Computed values

OH-terminated a-WO3 (4.1 OH/nm²) as a model for tungsten native oxide, reaction C5H13O3Si* + H2O → C5H14O3Si + OH* at a full inhibitor layer of trimethoxy(propyl)silane (bound by Si(nPr)(OMe)3 + H* → SiC5H13O2* + CH4O; 2.0 per nm²), 1.46 nm² of surface per supercell / r2SCAN+rVV10 (remark: one patch of a glass that a learned potential made) / length of the new O-W bond in the product: 1.87 angstrom